* Zr5SnSi2 (I4/mcm): DFT-r2SCAN number of electrons in occupied 3p states per Si atom 2.9, mean energy of the filled silicon 3p states measured from the Fermi level -2.86 eV
* Zn3Al (P4/mmm): DFT-r2SCAN mean Bader effective charge QB of Zn -0.15 e, mean Bader effective charge QB of Al 0.44 e
* monoclinic Cu2F6NaTl2 (C2/m, monoclinic): DFT-r2SCAN E_f -1.88 eV atom⁻¹
* trigonal SSr3Te2 (P-3m1, trigonal): r2SCAN+rVV10 energy separation between the two highest valence bands 0.00 eV
* hexagonal Ca3In (P63/mmc, hexagonal): DFT-r2SCAN reflectance at a wavelength of 450 nm 48 %, reflectance at a wavelength of 550 nm 57 %, reflectance at a wavelength of 633 nm 56 %, reflectance at a wavelength of 650 nm 58 %
* monoclinic GdI6Y (C2, monoclinic): r2SCAN+rVV10 shifted to the HSE06 gap refractive index n (λ → ∞) 2.06, ion-clamped dielectric constant 4.24, optical constant n at 589 nm 2.14, long-wavelength Δn 0.032, Δn at 589 nm 0.042, constringence 17
* tetragonal BaIn6Pd (P4/mmm, tetragonal): DFT-r2SCAN interband contribution to ε2 at 3 eV 14, interband contribution to ε2 at 5 eV 4.2
* tetragonal GeK2MgSe4 (I-42m, tetragonal): r2SCAN+rVV10 electron effective mass in the ab plane 0.54 m_0, effective mass of electrons along the crystallographic c axis 0.73 m_0
* tetragonal Mn4Pt5Rh4 (I4/m, tetragonal): DFT-r2SCAN closest Mn–Pt contact distance 2.67 Å, distance between nearest rhodium atoms 2.68 Å
* tetragonal Mg4Pd3Zn (P4/mmm, tetragonal): DFT-r2SCAN number of electrons in occupied 4d states per Pd atom 9.7, mean energy of the filled palladium 4d states measured from the Fermi level -3.24 eV, number of electrons in occupied 3d states per Zn atom 10, mean energy of the filled zinc 3d states measured from the Fermi level -7.61 eV
* hexagonal Al3RhSr2 (P63/mmc, hexagonal): DFT-r2SCAN interband contribution to ε2 at 0.5 eV 43, interband contribution to ε2 at 0.75 eV 31, interband contribution to ε2 at 1 eV 25, interband contribution to ε2 at 1.25 eV 18, interband contribution to ε2 at 1.5 eV 16, interband contribution to ε2 at 2 eV 17
* rhombohedral BiS3Sc (R3c, rhombohedral): DFT-r2SCAN effective mass of electrons 1.00 m_0
* triclinic F6MgO2V2 (P1, triclinic): r2SCAN+U shifted to the HSE06 gap direct absorption onset at α = 1 μm⁻¹ 2.98 eV, calculated onset–gap separation (E_onset − E_gap) 0.24 eV, direct absorption onset at α = 10 μm⁻¹ 3.63 eV, optical absorption coefficient for vertical transitions at a wavelength of 589 nm 0.00 per μm, maximum theoretical PV efficiency for a 0.5-micrometer-thick absorber (direct absorption only) 3.5 %
* monoclinic C16H13N3O (Pc, monoclinic): DFT-HSE06 calculated E_gap 3.41 eV
* tetragonal AuOSeY (P4/nmm, tetragonal): DFT-r2SCAN number of electrons in occupied 4p states per Se atom 4.7, DOS-weighted average of E − E_VBM over occupied Se 4p states -2.51 eV
* orthorhombic Ag2F7Hg2K (Imm2, orthorhombic): r2SCAN + SOC spin splitting of the valence band 190 meV, spin-orbit-induced spin splitting in the conduction band 0.00 meV
* monoclinic CrRbS4Sn (Pm, monoclinic): r2SCAN+rVV10 maximum integrated spin magnetization within an atomic sphere 2.76 μB
* CaSeO4 (I41/amd): DFT-r2SCAN average Bader volume of Ca 11.5 Å3, average Bader volume of Se 8.0 Å3, average Bader volume of O 15.7 Å3
* monoclinic CuLi2O2 (C2/m, monoclinic): DFT-r2SCAN density of states effective mass for electrons 7.4 m_0, effective density of states in the conduction band at room temperature 5.1e+20 cm^-3, energy offset of the next same-spin conduction band 0.08 eV, mh* 5.4 m_0, hole density-of-states effective mass 7.5 m_0, effective density of states in the valence band at room temperature 5.2e+20 cm^-3
* tetragonal Cu2InSc2 (P4/mbm, tetragonal): DFT-r2SCAN (remark: metallic, and in good metals electrons carry most of the heat) ratio of bulk modulus to shear modulus 1.89, longitudinal sound velocity 5.09 km/s, shear-wave speed cs 2.84 km/s, average sound speed v_avg 3.16 km/s, Debye temperature 360 K, minimum lattice contribution to the thermal conductivity 0.88 W/(m·K)
* triclinic C16H32In2N4 (P-1, triclinic): r2SCAN+rVV10 number of electrons in occupied 2p states per N atom 3.1, DOS-weighted average of E − E_VBM over occupied N 2p states -5.82 eV, number of electrons in occupied 1s states per H atom 0.7, DOS-weighted average of E − E_VBM over occupied H 1s states -3.90 eV, number of electrons in occupied 5s states per In atom 1.0, DOS-weighted average of E − E_VBM over occupied In 5s states -4.65 eV
* monoclinic Bi2PdSb2Sr4 (C2/m, monoclinic): r2SCAN+rVV10 DOS at the Fermi level 0.053 per eV per atom
* monoclinic HO5SSm (P21/c, monoclinic): DFT-r2SCAN number of electrons in occupied 2p states per O atom 4.9, DOS-weighted average of E − E_VBM over occupied O 2p states -2.60 eV
* orthorhombic SSnZr3 (Pnma, orthorhombic): DFT-r2SCAN ħω_p (intraband, unscreened) 2.13 eV, smallest principal Drude plasma energy ħω_p 1.89 eV, lowest plasmon excitation energy 17.64 eV, −ε1/ε2 at 633 nm 0.02, opaque-surface solar absorptance α_sol 44 %, daylight transmission at 10 nm thickness 26 %
* Ba2Ag2HfSe5 (C2/m): r2SCAN+rVV10 principal component of the electric field gradient at the hafnium site 8.07 ×10²¹ V/m², Hf quadrupolar asymmetry parameter ηQ 0.98, magnitude of e²qQ/h at the Hf site 658 MHz, highest Hf NQR frequency 126 MHz
* triclinic C10H13BrO4S (P-1, triclinic): DFT-HSE06 calculated direct band gap 4.90 eV, calculated band-gap energy (incl. SOC) 4.90 eV
* tetragonal CuIrTi4 (P4/mmm, tetragonal): DFT-r2SCAN closest Ti–Ir contact distance 2.67 Å, closest Ti–Cu contact distance 2.69 Å
* trigonal F6FePdRb (P312, trigonal): r2SCAN+U electron effective mass in the ab plane 18 m_0
* monoclinic Bi2Na3O6Sc (C2/m, monoclinic): r2SCAN + SOC r2SCAN Eg w/ SOC 1.84 eV
* TiNb2Pd (P4mm): DFT-r2SCAN calculated E_gap 0.00 eV
* orthorhombic CdCu2S2SiTe2 (Fmm2, orthorhombic): DFT-r2SCAN DOS-weighted average of E − E_VBM over occupied Te 5s states -11.70 eV, number of electrons in occupied 5p states per Te atom 4.6, DOS-weighted average of E − E_VBM over occupied Te 5p states -3.18 eV, number of electrons in occupied 3p states per S atom 4.8, DOS-weighted average of E − E_VBM over occupied S 3p states -4.32 eV
* orthorhombic AlGa2Mn3 (Cmmm, orthorhombic): DFT-r2SCAN number of electrons in occupied 3p states per Al atom 2.4, mean energy of the filled aluminum 3p states measured from the Fermi level -3.85 eV